DFT results

α-aluminum(III) oxide, pair made of a substitutional Ge impurity at the Al site and the Al vacancy (Ge_{Al}–V_{Al}), charge -1, spin 1/2, about C1 symmetry, nucleus: Al with 6 O at 1.91 to 1.93 Å, part of the defect, 3.75 Å from the atom with the most spin; HSE06 (remark: the isotropic part lacks core polarization); aluminum-27 A-tensor principal value closest to zero: 0.36 MHz; intermediate-magnitude principal value of the ²⁷Al hyperfine tensor: -0.69 MHz; principal ²⁷Al hyperfine coupling of largest magnitude: -0.70 MHz
vacant O site near the boundary between Al2O3 and Al0.25Ga0.75N(0001), 3.9 Å inside the a-Al2O3 layer, measured from interface 2 with the N-face (000-1) of Al0.25Ga0.75N, site bonded to 4 Al atoms; HISS (remark: one site in one model; a metastable level in HSE06; the glass itself may hold the carrier; the same calculation in HSE06 missed its lab check); (+1/0) charge transition level above the VBM of Al0.25Ga0.75N: 3.95 eV
TiRu (Pm-3m), slip by [001] on (100); LDA on r2SCAN geometries (remark: not checked against measurements); γ_usf with in-plane atomic positions held fixed and relaxation along the plane normal: 2629 mJ/m²
ZrSb (P213), r2SCAN structure; r2SCAN + spin-orbit coupling; average Fermi velocity: 5.54 ×10⁵ m/s
reaction Rh(hfac)* + O* → Rh* + CF3C(O)2CHC(CF3)O* on Rh(111), hfac: hexafluoroacetylacetonate; optB88-vdW//rev-vdW-DF2 (remark: this method puts whole depositions too far uphill); reaction energy relative to isolated adsorbed species, without coadsorbate interactions: 0.94 eV
Me2AlCl on bare Cu(111), molecular adsorbate, areal density 1.14 nm⁻²; r2SCAN+rVV10 (remark: this method missed its lab check); adsorption energy relative to half a free dimethylaluminium chloride molecule, [AlMe2Cl]2: -0.60 eV
an O vacancy near the interface of Al2O3 on Si(001), 3.8 Å into the amorphous Al2O3 from interface 2, the lower (001) face of Si against Al2O3, at a site bonded to 3 Al; HSE06 (remark: one site in one model; shallow levels aren't counted; includes a wider rearrangement of the stack; a lower structure may be missing); ground-state charge state in the p-type limit (E_F at the Si VBM): 2 e; stable charge state at the Si CBM: 0.00 e
one Zn atom on free-standing graphene with a four-atom hole (one C and its three neighbours) whose 6 rim atoms each carry one H; rev-vdW-DF2 on r2SCAN+rVV10 geometries (remark: the same calculation in r2SCAN+rVV10 missed its lab check); binding energy at the most stable site, relative to the free atom (positive = bound): 0.16 eV; saddle-point energy for permeation relative to the free atom: 1.40 eV; energy at the global minimum site vs. adatom on the pristine sheet: -0.03 eV; energy of the penetration transition state referenced to the adatom on the pristine sheet: 1.53 eV
O-vacancy defect near the interface of an amorphous HfO2 film on amorphous InGaZnO4, 0.0 Å into the amorphous HfO2 from interface 1, total charge +1, reaction: H in the O vacancy → the vacancy + H on a nearby anion; HISS (remark: one path at one site in one model; an end point may not be fully relaxed; may include a change elsewhere in the stack; the path dips below its start; not checked against measurements); energy difference between final and initial states, E_f − E_i: 0.00 eV
Al2Sc (Fd-3m), Al vacancy; RPBE + dilute-defect thermodynamics (remark: the same calculation in r2SCAN missed its lab check on diffusion in compounds); Arrhenius formation energy at 300 °C at exact stoichiometry: 1.39 eV; E_f^eff (300 °C, 0.2 at.% excess Al): 1.85 eV; E_f^eff (300 °C, 0.2 at.% excess Sc): 0.93 eV
hydrogen-covered silicon (001) 2×1 surface, reaction SiCl2(g) + H* → SiHCl2* (insertion in a surface bond) at a surface Si atom, 2.36 nm² supercell; rev-vdW-DF2//r2SCAN+rVV10 (remark: not checked against measurements); surface reaction barrier from the adsorbed reactant, E_act: 0.65 eV; ΔE_TS with reactants at infinite separation as reference: 0.09 eV; barrier for the reverse reaction: 1.83 eV; maximum uphill energy along the reaction pathway, from any state to any later one: 0.65 eV
amorphous indium-zinc oxide (2:1 In:Zn), O atom (bonded to 4 In; 3.12 Å from the defect) at interstitial H (charge -1; as a hydroxyl; nearest metals In at 2.5 Å, Zn at 2.6 Å, In at 2.7 Å, In at 2.9 Å and In at 2.9 Å); r2SCAN (remark: such values missed their lab check; a learned potential made the glass; it may ionize in a larger cell; metals trap two of the electrons, and in HSE06 such forms are almost never as stable as charge +1; includes a lasting rearrangement of the glass); ¹⁷O QCC (C_Q): 2.34 MHz; EFG asymmetry parameter η: 0.83
decomposition of chemisorbed or physisorbed Al(CH3)3Cl to surface-bound Al(CH3)3 and Cl on Al/Sc-terminated Al3Sc(111); optB88-vdW//rev-vdW-DF2 (remark: the same calculation in rev-vdW-DF2 missed its lab check; an adsorbate has partly split; the path may rise further; only an estimate, as no saddle converged); E_a from the adsorbed reactant: 0.11 eV
4H-SiC(0001), with one H on each top Si atom, after adsorbing 6.1 O per nm², reaction H2O(g) → O(surface) + H2(g), 0.98 nm² supercell; HSE06//r2SCAN+rVV10 (remark: r2SCAN+rVV10 missed its lab check on metals; a rebuilt layer, which a real surface needn't reach; on the hexagonally stacked one of this polytype's two terraces; this coverage is unstable against its neighbours, or a lower structure was missed); mean differential reaction energy over the range from zero to this coverage: -1.06 eV
decomposition of chemisorbed or physisorbed SiCl2F2 to surface-bound SiClF2 and Cl on Co/Si-terminated CoSi(100); r2SCAN+rVV10//rev-vdW-DF2 (remark: not checked against measurements; an adsorbed state has a lower form, perhaps behind a barrier; the slab's lower magnetic state isn't used); reaction energy relative to isolated adsorbed species, without coadsorbate interactions: -1.11 eV
Mo(110), with half a layer of O in threefold hollows (2×1), surface Mo atom (bonded to O and 10 Mo, and to S of the adsorbate; 1.1 Å below the adsorbate-free surface's top heavy atom) beside intact adsorbed EtSH, coverage 0.89 per nm²; RPBE ΔSCF on r2SCAN+rVV10 geometries (remark: its lab check passed, but had no case like this; at best metastable, as a reacted form is lower); E_B(Mo 3d5/2) (E_F = 0, calibrated to one experimental line): 228.09 eV; Mo 3d5/2 core-level shift with respect to the substrate line: 0.19 eV